Hf$_3$O$_3$N$_2$ [Cm], Al-on-Hf substitution (Al$_{\mathrm{Hf}}$), 2a site at x = 0, y = 0, z = 0, growth conditions giving the lowest defect formation energy by r²SCAN with HSE06 band edges (remark: further charges may be stable) → formation energy with Fermi level at valence band top (charge 0) 3.36 eV, formation energy with Fermi level at valence band top (charge -1) 3.81 eV
Ba$_8$Rh$_2$Ir [C2/m], Mössbauer signal from 193Ir nuclei by r²SCAN+rVV10 → quadrupole splitting (Ir) -2.05 mm/s, field gradient Vzz (Ir) -13.1 ×10²¹ V/m², field gradient's asymmetry (Ir) 0.26
HgInS [C2/m] by r²SCAN+rVV10 → field gradient Vzz (Hg) -5.42 ×10²¹ V/m², field gradient's asymmetry (Hg) 0.15, quadrupole coupling size (Hg) 50.7 MHz, highest NQR line (Hg) 25.4 MHz
Pb$_2$ZrTiO$_6$ (110) [perovskite (100)]/cubic CdS (100) heterojunction by r²SCAN+rVV10 with HSE06 band edges (remark: this method missed its lab check) → conduction offset (film less substrate) 1.11 eV
Sr2IrO4 [I41/acd] by r2SCAN → quadrupole coupling size (Ir) 123 MHz, highest NQR line (Ir) 61.3 MHz
Ta$_3$FeRu$_4$ [Pmmm] by r²SCAN with spin–orbit coupling → orbital moments (spins along b, Fe) 0.065 μB
CuAg$_5$Au$_2$ [Pbam] by r2SCAN → quadrupole coupling size (Au) 74.2 MHz, highest NQR line (Au) 37.6 MHz
Rb6CuF12 [R-3] by r2SCAN → site moments (Cu) -1.22 μB
SrFeGe [P4/nmm] by r²SCAN with spin–orbit coupling → orbital moments (spins along [1 −1 0], Fe) 0.065 μB, orbital moments (spins along c, Fe) 0.067 μB
amorphous Se$_{0.81}$Te$_{0.1}$Ga$_{0.09}$ by r²SCAN with HSE06's shift → calculated Tauc gap 1.204 eV, refractive index at 1550 nm 2.860
LaSbO$_4$ [P2$_1$/c] by r2SCAN → hole polaron mass 9.0 m_e
NdN (100) covered by ZnGa$_2$O$_4$ (100) by r²SCAN+rVV10 → interface dipole 1.68 eV
Hf$_2$AuAl$_3$ [R$\bar{3}$m], Mössbauer signal from 197Au nuclei by r2SCAN → quadrupole splitting (Au) 1.18 mm/s, field gradient Vzz (Au) 11.1 ×10²¹ V/m², field gradient's asymmetry (Au) 0.00
CuGaTe$_2$ [R3m] by r²SCAN+rVV10 → rms displacement along one axis at 0 K (Cu) 0.052 Å, rms displacement along one axis at 0 K (Ga) 0.047 Å, rms displacement along one axis at 0 K (Te) 0.040 Å
YBi$_2$O$_4$Br [P4/mmm] by r2SCAN → hole polaron mass 1.8 m_e
Ca$_5$MoN$_5$ [Pbcm] by r2SCAN → net magnetic moment 0.00 μB/atom
CdZn$_4$Te$_4$Se [Imm2] by r²SCAN+rVV10 and r²SCAN → hole polaron mass 0.41 m_e
LaEuIr$_2$B$_2$N$_2$ [P4mm] by r2SCAN → quadrupole coupling size (Ir) 848 MHz, highest NQR line (Ir) 424 MHz
HgCdO$_2$ [R$\bar{3}$m], F-on-O substitution (F$_{\mathrm{O}}$) by r²SCAN with HSE06 band edges (remark: further charges may be stable) → transition level below conduction band (+1/0) 0.20 eV
BaSrSb2 [P-62m] by r²SCAN+rVV10 shifted to the HSE06 gap → direct absorption at 589 nm 9.9 per μm
CaRh3Cu2 [P6/mmm] by r²SCAN with spin–orbit coupling → magnetic anisotropy constant -0.15 MJ/m³, magnetic anisotropy energy -0.030 meV per magnetic atom
KPbMnCl$_6$ [C2/c] by r²SCAN with spin–orbit coupling → orbital moments (spins along [1 0 −0.43], Mn) -0.007 μB, orbital moments (spins along [1 0 0.78], Mn) 0.004 μB
Ba$_2$ScSbO$_6$ [Fm$\bar{3}$m], antisite Ba on the Sc sublattice (Ba$_{\mathrm{Sc}}$), in the growth environment that most promotes this defect by r²SCAN with HSE06 band edges (remark: further charges may be stable) → formation energy with Fermi level in mid gap 1.53 eV
Nb$_5$Mo$_4$Au [P4/mmm], Mössbauer signal from 197Au nuclei by r2SCAN → quadrupole splitting (Au) -1.37 mm/s, field gradient Vzz (Au) -12.9 ×10²¹ V/m², field gradient's asymmetry (Au) 0.00
Mg$_4$P$_6$ON$_{12}$ [I$\bar{4}$3m], T/K = 300 by r2SCAN → four phonon percent of heat carrying phonons scattering 2, tunnelling percent of conductivity 1
Ni$_6$GeTe$_2$ [I4mm] by r²SCAN with spin–orbit coupling → magnetic anisotropy constant 0.0004 MJ/m³, magnetic anisotropy energy 0.0002 meV per magnetic atom
BaAu$_2$SnSeS$_3$ [P1] by r²SCAN+rVV10 → rms displacement at 298 K (S, a) 0.128 Å, rms displacement at 298 K (S, b) 0.138 Å, rms displacement at 298 K (S, c) 0.142 Å
rhombohedral BaTiO3 [R3m], Nb on Ti's site, in the growth that favours it most by r²SCAN with HSE06 band edges (remark: further charges may be stable) → formation energy with Fermi level in mid gap -1.27 eV
BiIrO$_4$ [C2/c] by r2SCAN → rms displacement at 298 K (Bi, a) 0.086 Å, rms displacement at 298 K (Bi, b) 0.069 Å, rms displacement at 298 K (Bi, c) 0.080 Å, rms displacement at 298 K (Ir, a) 0.053 Å, rms displacement at 298 K (Ir, b) 0.054 Å, rms displacement at 298 K (Ir, c) 0.051 Å
NaCoCl$_4$ [P$\bar{1}$] by r²SCAN+U → hole mass (at 24° from [10−1]) 5.2 m_e, hole mass (at 21° from [111]) 9.7 m_e, hole mass (at 6° from [1−11]) 18 m_e
Ni$_2$Pd$_6$Pt [C2/m] by r²SCAN with spin–orbit coupling → orbital moments (spins along [−0.85 0 1], Ni) 0.067 μB, orbital moments (spins along [−0.85 0 1], Pt) 0.116 μB
Bi$_4$GeTe$_7$ [P$\bar{3}$m1] by r²SCAN with spin–orbit coupling (remark: The undoped crystal's own electrons and holes change the coefficient by 10 μV/K or more up to 10¹⁹ per cm³ at 300 K, up to 10²⁰ at 600 K and up to 10²⁰ at 900 K, and the second set's often at heavier doping and lower temperature too. Those values hang on the gap, and on giving electrons and holes the same relaxation time. r2SCAN can close a real gap. HSE06 gives these bands a gap of 0.01 eV) → undoped Seebeck coefficient (300 K) 4 μV/K, undoped Seebeck coefficient (600 K) 27 μV/K, undoped Seebeck coefficient (900 K) 4 μV/K